First-principles data

PBEsol gives C49 zirconium disilicide (-1% biaxial strain in the (001) plane) (remark: without LO-TO splitting) an ω_max(Γ) of 449 cm^-1.
HSE06 predicts that nickel metasilicate (R3̄, #148) (-2.25% uniaxial strain along [0001], other dimensions held) has a net spin moment of 0.40 Bohr magnetons per atom.
HSE12 gives ScPdGa (P6̄m2, #187) a softest optical mode frequency at q = 0 (negative if unstable) of 106.5 cm^-1.
r²SCAN gives Ta₃Co₃Rh₂ (Amm2, #38) a ΔEf of -0.21 eV atom⁻¹.
TASK predicts that CaMg₂Se₃ (P3̄m1, #164) has a reciprocal of the direction-averaged inverse hole effective mass of 0.504 m0.
vdW-DF3-opt2 predicts that Ca2BiI (R-3m) has a calculated energy gap of 1.08 eV.
LDA gives Ti₂Au₄Ni₂B (I4/mmm, #139) a DOS near EF (about ±0.2 eV) of 1.304 states/eV per atom, a spin polarisation of the electronic states near the Fermi level of 9.00 % and a highest spin magnetic moment among all atomic sites of 0.164 μ_B.
LDA predicts that Mg₄ZnS₄Te (I4̄, #82) has a me* of 0.19 m0.
PBEsol predicts that ZrTa₂PdZn₂ (I4mm, #107) has a volume per atom of 16.5 Å³/atom.
AM05 predicts that Mg3Y6CuNi2 (Cmmm) (remark: doubtful: it includes the strain energy of another functional's geometry) has a mixing energy relative to MgY₂Cu and MgY₂Ni in the P4/mmm structure of -3.065 meV atom⁻¹.
r²SCAN predicts that Sc₂As (P4/nmm, #129) has a softest optical mode frequency at q = 0 (negative if unstable) of 123.5 cm^-1.
rVV10 predicts that Se₄O₉ (R3̄, #148) (-1% biaxial strain in the (0001) plane) has a softest optical mode frequency at q = 0 (negative if unstable) of 54.21 cm^-1.